Calculated properties

Zr3Fe2Cu2P4 (P-3m1) by r2SCAN -> average QTAIM charge of Zr 1.67 e, average QTAIM charge of Fe 0.37 e, average QTAIM charge of Cu -0.34 e, average QTAIM charge of P -1.26 e